Simulation summary

TiTa (space group Cmmm), +1.2% uniaxial strain along [100] / DFT-PBEsol / D(E) averaged from about 0.2 eV below to about 0.2 eV above E<sub>F</sub>: 1.835 states/eV per atom / Fermi-surface average of v<sub>F</sub>: 3.451 10⁵ m/s
ordered W<sub>0.8</sub>Mo<sub>0.2</sub>N (space group Cm), at 8 GPa / DFT-PBE / atomic volume: 10.1 Å³/atom